Computed values

crystal	space group	case	functional	remark	result
MoSi2-type Au₂Al	I4/mmm, no. 139	-	PBEsol	-	lowest q = 0 optical phonon frequency ν_opt (minus sign if imaginary) 91.57 1/cm
intermetallic Ca₂Cu	I4/mmm, no. 139	-	r2SCAN	-	mass per unit volume 2.796 g/cc; average nearest-neighbor distance 3.069 Å; lattice parameter a 3.602 Å; length of lattice vector c 13.15 Å; avg. NN distance at the Cu site (8 neighbors) 3.069 Å
silver aluminum tin sulfide (AgAlSnS₄)	I4̄, no. 82	(001) in-plane biaxial strain of +1.6%	PBEsol	-	calculated Eg^dir 1.609 eV
intermetallic Ba₆SrCa₂Zn₃	Cmm2, no. 35	under biaxial strain of +3% in the (001) plane, other dimensions fixed	PET-MAD-S 1.6 (machine-learned potential)	-	lowest q = 0 optical phonon frequency ν_opt (minus sign if imaginary) 35.63 1/cm
intermetallic IrPt₃Rh₄	R3̄m, no. 166	at 1.5 GPa	r2SCAN	without LO-TO splitting	highest optical phonon frequency at Γ 234 1/cm
intermetallic MoNiAl₂	P4mm, no. 99	-	PET-OMat-S (machine-learned potential)	-	mean atomic volume 14.2 Å³/atom
Hf₂As₃S	P4mm, no. 99	-	revTPSS	-	DOS near EF (about ±0.2 eV) 0.190 states/eV per atom
magnesium selenide	R3m, no. 160	ε_[11̄00] = +1%, uniaxial	r2SCAN	-	E(ε) − E(0) 0.402 meV atom⁻¹; σ (uniaxial, tension positive) 0.493 GPa
W₂SiP	P4mm, no. 99	-	PBEsol	-	Debye temperature ΘD from the average sound velocity 508.2 K
intermetallic MoRhNi	P6₃/mmc, no. 194	-	r2SCAN	doubtful	formation energy 0.08 eV per atom
intermetallic Ti₃Mo₅	C2, no. 5	-	PET-OMAD-S (machine-learned potential)	-	GH 58.46 GPa; Hill Young's modulus EH 159.1 GPa; Hill-averaged Poisson ratio 0.360; longitudinal wave velocity of the polycrystalline aggregate 5.632 km s⁻¹; speed of sound (shear waves, polycrystal) 2.631 km s⁻¹; Debye temperature ΘD from the average sound velocity 355.1 K
manganese germanide (Mn₂Ge)	P6₃/mmc, no. 194	(0001) in-plane biaxial strain of +1%	r2SCAN	-	relative change in the (0001) interplanar spacing -0.171 %
Pt2Mo-type VNi₂	-	(001) in-plane biaxial strain of -1.6%	MEAM (force field)	doubtful: it relaxed to a cell whose proportions differ from the given one's by over 8%	lowest q = 0 optical phonon frequency ν_opt (minus sign if imaginary) 217.5 1/cm
lithium niobate-type zinc metagermanate	-	ε_[112̄0] = +2%, uniaxial	MVS	-	calculated band gap Eg 2.79 eV
TiRuCN	P3̄m1, no. 164	-	PBEsol	-	DOS near EF (about ±0.2 eV) 0.639 states/eV per atom
Cs2HfCl6	Fm-3m	-	PBEsol	-	lowest q = 0 optical phonon frequency ν_opt (minus sign if imaginary) 45.34 1/cm
Sc4ZrRh	P4/mmm	-	PET-OMat-S (machine-learned potential)	-	mean atomic volume 22.0 Å³/atom
intermetallic MgHfZrPd	P4mm, no. 99	-	r2SCAN	-	formation energy -0.41 eV per atom
Ba₂Ag₅LaSe₅S	Cm, no. 8	-	PBEsol	-	lowest q = 0 optical phonon frequency ν_opt (minus sign if imaginary) 34.70 1/cm
Cd2SSe	I41/amd	+0.75% biaxial strain in the (001) plane	LDA	-	DOS near EF (about ±0.2 eV) 0.277 states/eV per atom; E(ε) − E(0) 1.096 meV atom⁻¹; direction-averaged in-plane stress σip (positive for tension) 1.111 GPa
Hf₂ZrCN₂	I4/mmm, no. 139	-	SCAN	-	mean atomic volume 11.9 Å³/atom
NaBC	P63/mmc	-	HSE06	-	calculated Eg^dir 1.819 eV
Si₃Al₅	Cmmm, no. 65	-	HISS+SOC	-	calculated band gap Eg 0.00 eV
Mg2AuCu	P4/mmm	on the lattice of Mg2AuAg	PBEsol	-	in-plane ρλ product 9.339 10⁻¹⁶ Ω m²; (ρλ)_c 9.351 10⁻¹⁶ Ω m²